Calculated properties

Pb8S3Se5 in C2/m was studied in r²SCAN, where its ⟨d_NN⟩ (Pb site, 6-fold coordination) equals 3.051 angstrom.

Sn3Pb3SeS2Te3 in Cm was studied in rVV10, where its ⟨d_NN⟩ (Pb site, 6-fold coordination) equals 3.178 angstrom.

ordered PbS0.25Se0.25Te0.5 in C2/m was studied in PBE, where its ⟨d_NN⟩ (Pb site, 6-fold coordination) equals 3.169 angstrom.

H2PbO2 in Cm was studied in PBEsol, where its ⟨d_NN⟩ (Pb site, 6-fold coordination) equals 2.552 angstrom.

Within PBEsol, ordered PbS0.5Se0.5 in C2/m is found to have a ⟨d_NN⟩ (Pb site, 6-fold coordination) of 2.998 angstrom.

Within PBE, Sn2PbSeTe2 in P21/m is found to have a ⟨d_NN⟩ (Pb site, 6-fold coordination) of 3.199 angstrom.